WC predicts that ZrSiC2 (P3m1) has an electron effective mass m* of 3.26 m_e.

PBE gives a sheet of Cd2FeO6 (remark: doubtful: the run may have ended in a false, metastable or unconverged electronic or spin state) a N(E) within ~0.2 eV of EF of 1.113 states/eV per atom, a spin polarisation near the Fermi level of 4.87 % and a largest on-site spin moment of 2.260 μB.

PBE gives InGa3O6 (Cm) (+1.6% uniaxial strain along [001]) an E_strained − E_unstrained of 1.732 meV/atom and a uniaxial normal stress (compression negative) of 3.057 GPa.

vdW-DF predicts that a two-dimensional (2D) nanosheet of FeSbSe4 (remark: not the ground state) has an E_vac − EF of 5.07 eV.

PBE gives TaNbC (P3m1) (+1.2% uniaxial strain along [1-100]) an a-axis lattice constant of 3.154 angstrom, a c-axis length of 24.84 angstrom, a density of 11.19 g/cc, an average nearest-neighbor distance ⟨dNN⟩ of 2.194 angstrom, a smallest first-neighbour distance of niobium of 2.193 angstrom and a largest Nb–ligand distance in the first coordination shell of 2.215 angstrom.

r²SCAN+D3(BJ) gives MgCdZn2S4 (P3m1) (+1.5% uniaxial strain along [11-20], other dimensions held) a theoretical smallest valence-to-conduction band gap at the same k-point of 2.039 eV.

PBEsol predicts that α-WO3 (P4/nmm) (remark: doubtful) has an average nearest-neighbor distance ⟨dNN⟩ of 1.822 angstrom.

PBEsol gives PtAs2O6 (P-31m) a volume per atom of 10.6 A^3/atom.

MACE-MPA-0 (machine-learned potential) predicts that ScAlN2 (P3m1) has an enthalpy of formation of -1.49 eV atom⁻¹.

PBEsol predicts that a two-dimensional (2D) nanosheet of SnSb2Te4 (+1% biaxial strain in its plane) has a theoretical smallest valence-to-conduction band gap at the same k-point of 0.749 eV.

PBEsol predicts that HfSnS4 (Cmmm) (+0.75% uniaxial strain along [100]) has a volume per atom of 22.7 A^3/atom.

HSE06@PBE predicts that a two-dimensional (2D) nanosheet of Mo2SeS3 has a conduction band minimum below the vacuum level of 3.75 eV.